Computed values

## zinc blende gallium(III) arsenide, C_As–Vac_As center, charge +1, spin 1/2, about Cs symmetry, nucleus: As with 4 Ga at 2.44 to 2.47 Å, 2.44 Å from the atom with the most spin
PBEsol on HSE06 geometries results
remark: this charge is never the stable one; the isotropic part lacks core polarization; in a test radical the isotropic part was over 25% off the all-electron value
isotropic hyperfine coupling to arsenic-75: 9.68 MHz
⁷⁵As anisotropic hyperfine constant b (A∥ = a + 2b): 13.0 MHz